DFT results

According to r2SCAN+rVV10, NbSiTe (P4/nmm) has an energy of formation of -0.56 eV per atom.